Computed values

[r2SCAN+rVV10] Zn₂InNbN₄ (Pmn2₁, orthorhombic): density = 6.24 g/cm³, energy above competing phases = -5 meV/atom, cohesive energy = 4.53 eV/atom
[the study of a defect (r2SCAN+rVV10, against HSE06's band edges)] W₃SeS₅ (Cc, monoclinic), Hᵢ defect: defect's formation energy in mid-gap, under the growth that favours it = 2.16 eV
[r2SCAN] NbRh₃(101̄1) surface (P6₃/mmc, hexagonal): surface energy = 2.62 J/m²
[r2SCAN] Y₂Pd(001) surface (I4/mmm, tetragonal): surface energy = 0.91 J/m²
[r2SCAN] VCr₂(103) surface (I4/mmm, tetragonal): surface energy = 2.68 J/m²
[r2SCAN] Sr₂CuRuO₆ (P2₁/m, monoclinic): volume = 11.9 Å³ per atom
[r2SCAN] YBiO₄ (P2/c, monoclinic): density = 7.62 g/cm³, energy above competing phases = -8 meV/atom, cohesive energy = 5.17 eV/atom
[r2SCAN] G-phase Sc₆Co₁₆Si₇, Heᵢ defect: binding energy of one added He atom = -1.25 eV, volume that one added He atom takes up = 1.7 Å³, change of the cell's net moment with one He atom added = 0.00 μB
[HSE06] AgTaWO₆ (R3, rhombohedral): theoretical least direct gap = 3.38 eV, theoretical band gap with spin-orbit coupling = 3.18 eV, density = 8.11 g/cm³, energy above competing phases = 38 meV/atom
[r2SCAN+rVV10] BaAgC₄ (P6/mmm, hexagonal): mean surface energy of the equilibrium shape = 0.94 J/m², share of the equilibrium shape on its main form of face = 43 %, flatness of the equilibrium shape = 3.26, elongation of the equilibrium shape = 1, sphericity of the equilibrium shape = 0.76, formation energy of a 5 nm particle = -0.004 eV per atom
[r2SCAN (on a learned potential's structures, which DFT didn't relax again where its forces were small, with any size correction from that potential's own relaxations)] Ba2IrO5 (Pnma): migration barrier for interstitial Cu along the easiest path = 0.9 eV
[r2SCAN+U+rVV10] SrCuO2 (Cmcm), (111) surface: surface energy = 0.99 J/m²